Calculated properties

- C4H12P10S8 (space group P-1, No. 2), at 1 GPa: PET-MAD-S 1.6+D3(BJ) (machine-learned potential) (remark: doubtful: it relaxed to a cell whose proportions differ from the given one's by over 8%) min. optical phonon freq. at Γ (imag. as negative) 52.86 cm-1
- GeCl2F (space group I4/mmm, No. 139): HSE06 ΔHf -1.18 eV/atom
- Fe5Ge (space group P-3m1, No. 164), -1% biaxial strain in the (11-20) plane: PBEsol unit cell dimension a 3.954 Å, cell parameter along the c axis 4.829 Å, ρ 8.863 g/cm^3, mean NN distance 2.387 Å, minimum distance from Fe to its nearest neighbors 2.374 Å, maximum first-shell bond length around iron 2.856 Å
- AgS2O5 (space group C2/c, No. 15): rev-vdW-DF2 ΔHf -0.99 eV/atom
- Si8Ge3C3Sn2 (space group Pm, No. 6): r2SCAN minimum distance from Sn to its nearest neighbors 2.205 Å, maximum first-shell bond length around tin 2.608 Å
- Z phase (TaCrN): LAK density of states N(E) averaged over approximately EF ± 0.2 eV 0.352 states/eV per atom
- Rb2TeSeS4 (space group P1, No. 1), +2.4% uniaxial strain along [001], other dimensions held: HSE06 (remark: doubtful) hole conductivity effective mass (directional harmonic mean) 1.397 m₀
- Hf3NbC2Si2 (space group P3m1, No. 156): PBEsol+DMFT highest long-lived on-site d-electron moment in the paramagnetic (PM) phase 0.133 μB, largest instantaneous d-shell magnetic moment 1.696 μB, quasi-particle mass in units of the bare band mass 1.032
- Ni5SnP (space group P4/mmm, No. 123): LDA density of states N(E) averaged over approximately EF ± 0.2 eV 0.576 states/eV per atom
- BaSc2HfO6 (space group P4/mmm, No. 123): r2SCAN ρ 6.467 g/cm^3, mean NN distance 2.138 Å, unit cell dimension a 3.975 Å, cell parameter along the c axis 8.153 Å, mean distance between the barium site and the 4 closest atoms 2.811 Å
- Ag2AlGaSe4 (space group I-4, No. 82), +1.6% biaxial strain in the (001) plane: PBEsol V/N 24.4 Å3/atom
- Hf3Pt5 (space group Pbam, No. 55), on the lattice of Hf3Rh5: r2SCAN+rVV10 (remark: doubtful: the average over energy may be far from the value at the Fermi level itself, and can even change the other way) density of states N(E) averaged over approximately EF ± 0.4 eV 0.501 states/eV per atom